Simulation summary

At the r2SCAN+D3(BJ) level, C$_{10}$H$_{4}$Sb$_{2}$S$_{2}$ (space group #14) shows a formation energy per atom of 0.4 eV per atom.
At the r2SCAN level, NiPtF6 (space group P312) shows a formation energy per atom of -1.8 eV per atom.